Simulation summary

Crystal, System, Method, Remark, Result
surface reaction MoO(NH)(OH)Cl(ads) → Mo(NH)(OH)Cl(ads) + O(ads) on the Mo/N-terminated (001) plane of β-Mo2N, -, RPBE//rev-vdW-DF2, this method puts whole depositions too far uphill, reaction energy for separately adsorbed reactants and products 1.05 eV
amorphous phase of Zn2SiO4, "reaction Zn-O + H2O → Zn-OH + H-O of one molecule with one Zn-O bond, one typical reaction site, bond length 1.96 Å, first shell of the attacked Zn: 4 O, of the leaving O: 1 Si and 2 Zn at 113° and 121° to the bond", r²SCAN on r²SCAN+rVV10 geometries, the same calculation in r2SCAN+rVV10 missed its lab check on reaction energies; a learned potential made the glass; other bonds change too; the search is unsure in glasses with a metal, "ΔE_rxn (vs. free molecule + empty glass, negative = favourable) 0.22 eV"
the reaction SiH3CH2CHCH2* → CH2CHCH2* + SiH3* on Si-terminated IrSi(011) (axes b < a < c), -, optB88-vdW//rev-vdW-DF2, not checked against measurements; a pose with a barely broken bond is lower, reaction energy for separately adsorbed reactants and products -1.18 eV
"silanol-terminated SiO2(101) in the α-cristobalite structure, α_OH = 4.9 OH/nm² (single silanols only)", "reaction Hf-O-H* + ZrCl4 → Hf-O-ZrCl3* + HCl (next cycle's ligand exchange; following O-H* + HfCl4 → O-HfCl3* + HCl and then O-HfCl3* + H2O → O-HfCl2(OH)* + HCl and then O-HfCl2(OH)* + H2O → O-HfCl(OH)2* + HCl and then O-HfCl(OH)2* + H2O → O-Hf(OH)3* + HCl; the grafted Hf is bonded to one O and one OH of the surface), lateral cell area of 1.63 nm²", HSE06-D3(BJ)//r²SCAN+rVV10, not checked against measurements, "reaction energy from separated reactants to separated products -0.59 eV; energy change from the separated reactants to the separated products, at the energetically preferred site found -0.75 eV; energy of the adsorbed products relative to the separated reactants, before desorption -0.82 eV; desorption energy of the gaseous product 0.23 eV"
the reaction Ru(EtCp)* + O* → Ru* + cyclo[C(CH2CH3)(O)CHCHCHCH]* on Ru(0001), -, RPBE//rev-vdW-DF2, this method puts whole depositions too far uphill, reaction energy for separately adsorbed reactants and products 2.01 eV
the reaction SiCl3F* → SiCl3* + F* on Si-terminated NbSi2(10-12), -, RPBE//rev-vdW-DF2, not checked against measurements, reaction energy for separately adsorbed reactants and products -0.03 eV
non-crystalline Al2O3 with 7.2 surface OH groups per square nanometer, "reaction O-[C4H12NSi]* + MoO2Cl2 → O-MoOCl2(O[C4H12NSi])* at a full inhibitor layer of bis(dimethylamino)dimethylsilane (bound by SiMe2(NMe2)2 + H* → SiC4H12N* + C2H7N; 1.8 per nm²), less one molecule per cell,, slab cell with a surface area of 1.11 nm²", ωB97M-V//r²SCAN+rVV10, not checked against measurements; one patch of a glass that a learned potential made; other bonds change too; the slab has a lower form, energy of the adsorbed products relative to the separated reactants -1.04 eV
RhI3* dissociation to RhI2* + I* on the RhAl(110) surface exposing both Al and Rh, -, r²SCAN+rVV10//rev-vdW-DF2, this method puts whole depositions too far uphill, reaction energy for separately adsorbed reactants and products -0.27 eV
reaction Rh(MeCp)(chd)* + O* → Rh(cyclo[CH2CHCHCHCHCH])(MeCp)* + OH* on Rh(111), "chd: 1,3-cyclohexadiene", optB88-vdW//rev-vdW-DF2, this method puts whole depositions too far uphill, reaction energy for separately adsorbed reactants and products -1.99 eV
CN* → C* + N* on Al/Ir-terminated IrAl(110), -, r²SCAN+rVV10//rev-vdW-DF2, not checked against measurements, reaction energy for separately adsorbed reactants and products 1.12 eV
reaction N2* → 2 N* on Al-terminated Al3Ta(110), -, r²SCAN+rVV10//rev-vdW-DF2, not checked against measurements, reaction energy for separately adsorbed reactants and products -1.70 eV
otherwise H-covered Si(110), "reaction SiCl3* + H* → SiCl2* + HCl(g) (elimination from an adsorbed fragment; the group's Cl leaves with the other site's H, and its Si atom bonds to that site) at two bonded surface atoms (Si-SiCl3 and Si-H), 1.25 nm² cell", rev-vdW-DF2//r²SCAN+rVV10, not checked against measurements, "reaction energy to the separated products 2.37 eV; reaction energy (to the adsorbed products, before desorption) 2.19 eV; desorption energy of the gas-phase product 0.18 eV"
Mo(110) at a terrace loading of 3.6 Cl/nm², "etch step *MoCl4 + *Cl → MoCl5(g) (the Mo is an adatom, and takes Cl from the terrace), A = 1.12 nm² per surface cell", rev-vdW-DF2//r²SCAN+rVV10, not checked against measurements; the open-shell product is less sure, reaction energy to the separated products 7.25 eV
amorphous ZrO2, "reaction Zr-O + H2 → Zr-H + H-O of one molecule with one Zr-O bond, at one 2.16 Å bond picked for a low product, with the attacked Zr bonded to 6 O, and the leaving O to 3 Zr at angles of 101° and 102° to the bond", r²SCAN+rVV10, this method missed its lab check on reaction energies; a learned potential made the glass; other bonds change too; the search is unsure in glasses with a metal; the attacked bond doesn't fully break; includes a lasting rearrangement of the glass, "ΔE_rxn (vs. free molecule + empty glass, negative = favourable) 0.39 eV"
CH3N(C)CHC* dissociation into CH3NC* and CHC* on the Al/Co-terminated CoAl(110) surface, -, r²SCAN+rVV10//rev-vdW-DF2, not checked against measurements; the energy of spin polarization is rev-vdW-DF2's; the program warned about an electronic state; the slab's lower magnetic state isn't used, reaction energy for separately adsorbed reactants and products 0.09 eV
cleavage reaction N2H4(a) → 2 NH2(a) on the NH-covered Ir(111) facet (7.8 NH per square nanometre), lateral cell area: 1.03 nm², r²SCAN+rVV10//rev-vdW-DF2, "not checked against measurements; the layer rearranges into a higher form than its reference, and a lower one may exist", reaction energy for separately adsorbed reactants and products -0.78 eV
CH3CH(CH3)NCH* dissociation into CH3CH(CH3)N* and CH* on the Al/Ni-terminated NiAl(110) surface, -, optB88-vdW//rev-vdW-DF2, not checked against measurements, reaction energy for separately adsorbed reactants and products -0.29 eV
non-crystalline HfO2 with 6.7 surface OH groups per square nanometer, "reaction Hf(NMe2)4 → HfC8H24N4(H)* (in which the surface's O-H bond parts, with what it took from the surface in brackets; Hf(NMe2)4 = tetrakis(dimethylamido)hafnium) at a full inhibitor layer of butylamine (bound by BuNH2 + OH* → C4H10N* + H2O; 4.2 per nm²), less one molecule per cell,, slab cell with a surface area of 1.19 nm²", ωB97M-V//r²SCAN+rVV10, not checked against measurements; one patch of a glass that a learned potential made, energy of the adsorbed products relative to the separated reactants -1.19 eV
the reaction CH2CH* → CH2* + CH* on Si-terminated CoSi2(111), -, RPBE//rev-vdW-DF2, not checked against measurements, reaction energy for separately adsorbed reactants and products 1.04 eV
elementary step SiBr3I* + * → SiBr2I* + Br* on Mo3Si(110) with Si termination, -, optB88-vdW//rev-vdW-DF2, not checked against measurements, reaction energy for separately adsorbed reactants and products -1.60 eV
dissociation of adsorbed PH3 into adsorbed PH2 and H on Ni/Si-terminated NiSi(010) (b < a < c setting), -, RPBE//rev-vdW-DF2, not checked against measurements, reaction energy for separately adsorbed reactants and products -0.60 eV
pristine RuO2(110) surface, "etch step HBr(g) → Br (on 1 Ru) + H (on 1 O) (HBr splitting its H-Br bond, starting over Ru and O), A = 1.18 nm² per surface cell", r²SCAN+rVV10, not checked against measurements; r2SCAN+rVV10's magnetism here may be an artefact, energy of the product relative to the separated reactants -2.36 eV
a-Si3N4 surface bearing 4.3 NH2 groups and 4.3 NH groups per nm², "reaction N-H* + Mo(NMe2)4 → N-Mo(NMe2)3* + HNMe2 (Mo(NMe2)4 = tetrakis(dimethylamido)molybdenum) at a full inhibitor layer of acetylacetone (enol) (bound by Hacac + NH2* → C5H7O2* + NH3; 3.4 per nm²), less one molecule per cell,, slab cell with a surface area of 1.16 nm²", r²SCAN+rVV10, not checked against measurements; its edge-sharing tetrahedra may be unusually reactive; its electronic state is in doubt; one patch of a glass that a learned potential made; the slab has a lower form, energy of the adsorbed products relative to the separated reactants 1.42 eV
Cu(111) (clean surface), "reaction PhSH → SPh* + H* (by S-H scission; PhSH = benzenethiol), slab cell with a surface area of 0.88 nm²", RPBE//r²SCAN+rVV10, not checked against measurements, energy of the adsorbed products relative to the separated reactants 0.20 eV